Computed values

Formula; Functional; Remark; Result
glassy Zr0.67W0.22Mo0.11; r²SCAN; a learned potential made the glass; "density 8.973 g/cm³; mean coordination 12.5; mean bond length 3.102 Å; formation energy 0.179 eV/atom"
Zn0.51Ge0.29W0.2Ox glass; r2SCAN+rVV10; a learned potential made the glass; "density 5.560 g/cm³; Young's modulus 68.2 GPa; mean coordination of the cations 4.49; mean bond length 1.895 Å; formation energy -1.84 eV/atom"
glassy W0.5B0.35Ta0.15; r²SCAN; a learned potential made the glass; "density 15.71 g/cm³; mean coordination 11.5; mean bond length 2.639 Å; formation energy -0.0371 eV/atom"
glassy Co0.61Fe0.27B0.12; r²SCAN; a learned potential made the glass; "density 8.216 g/cm³; mean coordination 12.3; mean bond length 2.471 Å; formation energy 0.0465 eV/atom"
S0.63Si0.29Ag0.08 glass; r2SCAN+rVV10; a learned potential made the glass; "density 2.595 g/cm³; Young's modulus 28.3 GPa; mean coordination 2.90; mean bond length 2.230 Å; formation energy -0.526 eV/atom"
amorphous As31Ge19Se50; a learned potential; -; "density 4.239 g/cm³; number density 33.36 atoms/nm³; mean coordination 2.703"
Zr0.8Bi0.2Ox glass; r2SCAN+rVV10; a learned potential made the glass; "density 6.266 g/cm³; Young's modulus 117 GPa; mean coordination of the cations 6.32; mean bond length 2.165 Å; formation energy -3.25 eV/atom"
silicon yttrium oxynitride glass (Si0.71Y0.29O0.742N0.742); r2SCAN+rVV10; a learned potential made the glass; "density 3.656 g/cm³; Young's modulus 147 GPa; mean coordination of the cations 4.72; mean bond length 1.962 Å; formation energy -2.25 eV/atom"
Si0.74Mg0.26Ox glass; a learned potential; -; "density 2.346 g/cm³; number density 70.46 atoms/nm³; mean coordination of the cations 4.155"
Si0.52Y0.35Al0.13Ox glass; r2SCAN+rVV10; a learned potential made the glass; "density 3.584 g/cm³; Young's modulus 89.3 GPa; mean coordination of the cations 4.96; mean bond length 1.974 Å; formation energy -3.32 eV/atom"
amorphous Al54Hf36La10 oxide; r2SCAN+rVV10; a learned potential made the glass; "density 6.176 g/cm³; Young's modulus 144 GPa; mean coordination of the cations 5.46; mean bond length 2.025 Å; formation energy -3.48 eV/atom"
glassy Co0.76B0.15Y0.09; r²SCAN; a learned potential made the glass; "density 7.756 g/cm³; mean coordination 11.9; mean bond length 2.522 Å; formation energy -0.00123 eV/atom"